Simulation summary

HSE06 predicts that a cobalt-for-silicon substitution (CoSi) in sinoite (Si₂N₂O) (charge +1, spin 3, about C1 symmetry, nucleus: N with 2 Si at 1.72 to 1.73 Å and 1 Co at 1.80 Å, 1.8 Å from the atom with the most spin) has a p-projected spin magnetization within the atom's PAW sphere of 0.307 electrons.

detailed balance with unit sticking on optB88-vdW//rev-vdW-DF2 gives CH₃CH₂CH₃ adsorbed on the Pt (111) facet (remark: the same calculation in rev-vdW-DF2 missed its lab check on binding energies) a base-10 logarithm of the desorption rate constant in s⁻¹ at 200 °C of 10.1, a base-10 logarithm of the desorption rate constant in s⁻¹ at 300 °C of 10.9 and a base-10 logarithm of the desorption rate constant in s⁻¹ at 400 °C of 11.5.

optB88-vdW//rev-vdW-DF2 predicts that the reaction Zr(CH3)2(Cp)* → Zr(CH3)(Cp)* + CH3* on Si-terminated ZrSi2(021) (axes c < a < b) (remark: this method puts whole depositions too far uphill) has a reaction energy for separately adsorbed reactants and products of -1.07 eV.

PBEsol ΔSCF on r²SCAN+rVV10 geometries gives an Al atom (in C2H6Al; bonded to 2 C, and to F and O of the surface) of reacted AlMe2Cl (split into C2H6Al (on F, O and Zn) and Cl (on Zn)) on fluorinated wurtzite ZnO(101̄0) (F coverage 11.9 nm⁻²) (areal coverage of 0.75 per square nanometer) (remark: its lab check passed, but had no case like this; the surface is metastable, as it has a lower form; its calibration, in a metal, may not carry over; other products may be lower) an Al 2p3/2 core-level binding energy (CLBE, from the surface's pre-adsorption vacuum level, aligned to one measured peak) of 79.80 eV.

HSE06 at r²SCAN's lattice gives a scandium-for-silicon substitution neighboring antisite silicon on the carbon sublattice (ScSi–SiC) in 4H-SiC (4H polytype, charge +4, Cs symmetry, atom: the defect's Si, with 4 C, 1 Sc and 3 Si as neighbours) (remark: further local modes may be missing) an Einstein frequency along the stiffest axis (all other atoms fixed) of 579 cm⁻¹.

LC-ωPBE-D3(BJ)/SMD//B3LYP-D4 gives neutral In–N bond hydrolysis in In(NH₂)₂(NH₃)–NHIn(NH₂)₂(NH₃) (InN cluster model) in water (hydrolysis pathway, in pure water, 3 extra water molecules treated explicitly) (remark: this method missed its lab check; the metal has fewer neighbors than in many solids, so may react far more easily than its film; the metal may hold too few waters; ωB97M-V's barriers on metals are below measured ones; forms with a further bridge, which can be much lower, were left out) a ΔG‡ at 25 °C (maximum rise in G from the reactants or any prior minimum) of 43.6 kJ mol⁻¹ and a lg(k/s⁻¹) per bond from Eyring theory in pure H2O at 25 °C of 5.2.

r²SCAN+rVV10 + transition-state theory with a kT/h prefactor gives the •Ga≡N3 defect near the interface of SiO₂ on polar-face Al₀.₂₅Ga₀.₇₅N (0.6 Å into the Al0.25Ga0.75N from interface 1, the metal face, (0001), of Al0.25Ga0.75N against SiO2, total charge 0, reaction: among the atoms of Ga-H + H2O, a step that breaks Ga-H, Ga-O and O-H and forms Al-O, Ga-O and H-H) (remark: one path at one site in one model; a more direct path may be much lower; may include a change elsewhere in the stack; not checked against measurements) a log10 kf (kf in s⁻¹, ZPE-corrected) at 125 °C of -0.5, a log10 kf (kf in s⁻¹, ZPE-corrected) at 400 °C of 5.2, a log10 of the ZPE-corrected reverse rate constant in s⁻¹ at 125 °C of 10.1 and a log10 of the ZPE-corrected reverse rate constant in s⁻¹ at 400 °C of 11.5.

RPBE on r²SCAN geometries predicts that substitutional silver on an niobium site in a-Ni₆₀Nb₄₀ (mean across local environments, one per site) (remark: the same calculation in r2SCAN missed its lab check; a learned potential made the glass; only 2 sites gave a value; sites were chosen for an easy hop of the host's atom) has a ΔEa vs Nb self-diffusion, vacancy hop (barrier difference − binding) of -0.13 eV.

HSE06 predicts that a boron-for-gallium substitution neighboring a manganese-for-gallium substitution (BGa–MnGa) in wurtzite GaN (P6₃mc, No. 186) (charge +1, spin 3/2, about C1 symmetry, nucleus: Ga with 4 N at 1.93 to 2.00 Å, 3.25 Å from the atom with the most spin) has a nuclear quadrupole coupling constant (NQCC) of gallium-69 of 16.6 MHz, a quadrupolar asymmetry parameter ηQ of 0.27, a ∫(ρ↑ − ρ↓) dV over the atom's Voronoi cell of 0.009 electrons, a local s-channel spin population (PAW-sphere projection) of 0.004 electrons, a p-projected spin magnetization within the atom's PAW sphere of 0.007 electrons and a d-projected spin magnetization within the atom's PAW sphere of -0.001 electrons.

PBEsol predicts that the band of the antisymmetric C-H stretch of CH2 bonded to two C (2 modes per cell) at the reacting site after the step O-H* + SiMe3(NC4H8) → O-SiMe2(NC4H8)* + CH4 on (101) surface of α-cristobalite SiO₂ with 4.9 Q³ silanols/nm² (cell area 1.6 nm²) (remark: not checked against measurements; the product may have lower forms) has an IR band intensity per simulation cell (electric field along the surface normal) of 12 km/mol.

HSE06 predicts that a fluorine-for-oxygen substitution neighboring a nitrogen-for-oxygen substitution (FO–NO) in zircon-type ZrSiO₄ (charge +1, spin 1/2, about Cs symmetry, nucleus: O with 1 Si at 1.62 Å and 2 Zr at 2.13 to 2.28 Å, 2.85 Å from the atom with the most spin, mean of 2 alike) has an isotropic hyperfine interaction with the oxygen-17 nucleus of -2.05 MHz, an anisotropic ¹⁷O hyperfine coupling constant b (A∥ = a + 2b) of -2.41 MHz, a ¹⁷O quadrupolar coupling constant CQ of -2.80 MHz, a quadrupolar asymmetry parameter ηQ of 0.84, a ∫(ρ↑ − ρ↓) dV over the atom's Voronoi cell of 0.012 electrons and a p-projected spin magnetization within the atom's PAW sphere of 0.010 electrons.

HSE06 gives a nitrogen-for-oxygen substitution neighboring a phosphorus-for-silicon substitution (NO–PSi) in HfSiO₄ (I4₁/amd, No. 141) (charge state +1, total spin 1/2, point group approx. Cs) a total spin-up minus spin-down population of the Hf atoms of -0.01 electrons, a total spin-up minus spin-down population of the N atoms of 0.84 electrons, a total spin-up minus spin-down population of the O atoms of 0.16 electrons, a total spin-up minus spin-down population of the P atoms of 0.01 electrons and a total spin-up minus spin-down population of the Si atoms of 0.00 electrons.

rev-vdW-DF2//r²SCAN+rVV10 predicts that the reaction SbCl3(g) → SbCl2* + Cl* (dissociative adsorption; SbCl2 goes to the Si rest atom and Cl to the Si adatom) at an adatom and the nearest rest atom (bare Si and bare Si) on clean Si(111)-(2×2) adatom reconstruction (1.54 nm² surface cell) (remark: r2SCAN+rVV10 missed its lab check on barriers; other bonds change too) has an activation energy for the back reaction of 1.03 eV.

r²SCAN+rVV10 gives Gd dopant on the Hf site at the 180° (110) domain wall in orthorhombic Pca2_1 Hf₀.₅Zr₀.₅O₂ (tetragonal pattern reversed, polar layers in register, cation planes alternating along c, charge -1, defect at (0, 0, 0) in the non-polar parent cell, one defect per 74 Å² of wall) (remark: not checked against measurements; uncorrected for its images' field, which can attract the wall) a domain-wall binding energy of the defect (positive = bound) of 0.051 eV and an absolute energy difference between the two domains of 0.000 eV.

r²SCAN molecular dynamics gives one impact of a neutral 5 eV H atom on rearranged configuration of F- and NH-bearing amorphous Si₃N₄ (normal incidence, impact parameter 1.77 Å to H (0.7 Å above the top) and 1.30 Å to N (at the top), slab at 0 K, depths below the host's highest atom, negative above it) (remark: one trajectory, not a mean; a learned potential made the glass) a r(projectile–nearest atom) at t = 0.3 fs of 2.83 Å, a r(projectile–nearest atom) at t = 2.3 fs of 2.37 Å, a r(projectile–nearest atom) at t = 4.4 fs of 2.01 Å, a r(projectile–nearest atom) at t = 6.4 fs of 1.63 Å, a r(projectile–nearest atom) at t = 8.7 fs of 1.41 Å and a r(projectile–nearest atom) at t = 11.4 fs of 1.31 Å.

r²SCAN+rVV10//rev-vdW-DF2 predicts that CH₃CH₂CCHCCHCH(a) → CH₃CHCCHCCHCH(a) + H(a) on CoSi₂(110)-Co/Si (remark: not checked against measurements) has a reaction energy for separately adsorbed reactants and products of -0.03 eV.

RPBE on r²SCAN geometries predicts that vacancy-mediated migration of rhodium in IrAl (Pm3̄m, No. 221) (substitutional on the Al site, paired with V_Al) (remark: the same calculation in r2SCAN missed its lab check; may not be converged with the cell's size; an upper bound) has an Ea for diffusion at constant cv of 2.20 eV.

r²SCAN+rVV10//rev-vdW-DF2 predicts that the reaction Ni(dmap)2(g) + 5 AlH3(N(CH3)3)(g) → NiAl3(s) + 2 AlH2(dmap)(g) + 5 N(CH3)3(g) + 11/2 H2(g) (dmap: 1-dimethylamino-2-propoxide) (remark: this method missed its lab check, putting depositions too far uphill) has a reaction energy from total electronic energies of -3.70 eV, a Gibbs free energy of reaction at 200 °C and 1 bar partial pressure of each gas of -7.96 eV, a Gibbs free energy of reaction at 300 °C and 1 bar partial pressure of each gas of -8.78 eV and a Gibbs free energy of reaction at 400 °C and 1 bar partial pressure of each gas of -9.60 eV.

LC-ωPBE-D3(BJ)/SMD//B3LYP-D4 gives the aqueous cleavage of the Si-Br bond of Si(SiH3)3-Br (a cluster model of silicon after a halogen's etch) by HO2⁻ (keeping its O-O bond) (3 added explicit waters, c(etchant) = 1 mol/L, along the associative path) (remark: this method missed its lab check; no saddle was found, so a constrained structure stands in for it) a ΔG of TS1 for Si-O bond formation at 25 °C with respect to the separate reactants of 21.1 kJ mol⁻¹ and a ΔG‡(TS2) with respect to the separated reactants for Si–Br bond scission at 25 °C of -56.2 kJ mol⁻¹.

r²SCAN+rVV10 on r²SCAN geometries gives the recoil ejection of Ga from the surface of bare GaSb(110) slab (primary knock-on atom Ga, 0.77 Å deeper than the outermost atom, 3 Ga–Sb bonds to the slab, directed along the normal toward vacuum, 1.58 nm² cell, 0 K) (remark: not checked against measurements) a single-point removal energy of neutral Ga with no geometry optimization of 5.05 eV.

rev-vdW-DF2 predicts that the CHNH* → CNH* + H* step on the (001) face of Al/Cu-terminated η2-CuAl, indexed with b < c < a has a stretched C-H bond length in the TS geometry (bond breaking) of 1.79 Å, a TS imaginary mode frequency with a frozen slab (absolute value) of 647 cm⁻¹, a Q_ads^TS (Bader, net) of -1.85 e and a zero-point energy contribution to the forward activation barrier of -0.18 eV.

PBEsol predicts that C_Si at the coincidence-site interface between C54 TiSi₂(001) and WC-structure TaN(0001) terminated by Ta (a single solute atom per 1.38 nm², 7:19 in-plane cell ratio, misoriented by 4.2°, TaN strained -1.2%/-1.8%, shortest axis taken as a and longest as c) (remark: not checked against measurements; an idealized interface, with no sites tried inside the TaN) has a segregation energy from its most stable form, off the lattice sites beside an empty Si site, in bulk TiSi2 (negative if bound) (most stable site) of -2.22 eV.

r²SCAN-D4//ωB97X-D3(BJ) predicts that the gas-phase dissociation Zr(NHtBu)(OMe)3 → Zr(NHtBu)(OMe)2 + OCH3 (remark: not checked against measurements) has a 0 K bond dissociation energy of 4.60 eV.

DD-PBE0 on HSE06 geometries predicts that a carbon-for-oxygen substitution neighboring a carbon-for-oxygen substitution (CO–CO) in HfO₂ (Pca2₁, No. 29) (charge -1, spin 1/2, on the O site with 4 Hf at a mean 2.18 Å and the O site with 4 Hf at a mean 2.18 Å, about C1 symmetry, nucleus: C with 1 C at 1.48 Å and 4 Hf at 2.18 to 2.52 Å, part of the defect and with the most spin) (remark: the electron may be partly the host's own) has an isotropic ¹³C hyperfine coupling constant of 25.1 MHz, a b(¹³C) (where A∥ = a + 2b) of 36.8 MHz and a ∫(ρ↑ − ρ↓) dV over the atom's Voronoi cell of 0.402 electrons.